DFT results

Y3Pb2Si2 (P-1) by r2SCAN -> lattice constant a 4.263 Å, lattice constant b 6.028 Å, lattice constant c 7.777 Å, density 7.047 g/cm³, mean distance to the nearest neighbour 2.745 Å, mean distance from Pb to its 9 nearest neighbours 3.212 Å
ordered Hf0.5Zr0.5O2 (I41/amd, tetragonal) by HSE06 -> lattice constant a 5.049 Å, lattice constant c 10.10 Å, density 8.612 g/cm³, mean distance to the nearest neighbour 2.182 Å, shortest distance between two atoms 2.179 Å
HfS3 (hafnium trisulphide) (P21/m, monoclinic), Nb_Hf, 1 in 12 by r2SCAN+D3(BJ) -> lattice constant a 5.094 Å, lattice constant b 3.573 Å, lattice constant c 8.982 Å, mean distance from the doped site to its 8 nearest neighbours 2.570 Å, change in volume per atom -0.656 %
anticotunnite dimagnesium silicide, Sn_Mg (12-fold site), 1 in 16 by r2SCAN -> lattice constant a 6.987 Å, lattice constant b 4.206 Å, lattice constant c 8.069 Å, mean distance from the doped site to its 12 nearest neighbours 3.072 Å, change in volume per atom 1.071 %